First-principles data

compound & symmetry & system & functional & remark & result \\
\hline
W$_2$TiMoTe$_8$ & P-6m2, no. 187 & -0.75% uniaxial strain along [11-20] & HISS & doubtful & computed smallest direct gap 0.835 eV \\
FrFeF$_6$ & R-3m, no. 166 & - & hybrid DFT (HSE06) & - & energy of formation -2.17 eV/atom \\
MgPtCuIn & F-43m, no. 216 & - & DFT-PBEsol & - & elastic constant C44 72.00 GPa; Poisson's ratio (Hill average) 0.388 \\
KBaSrO6I & R3 & - & MACE-MPA-0 (machine-learned potential) & - & lowest optical phonon at the zone centre (negative if imaginary) 93.35 cm⁻¹ \\